TaNb5 (space group Cmmm) by HISS → elastic Debye temperature 246.9 K
Hf2CB (space group I41/amd) by PBEsol → bulk modulus 211 GPa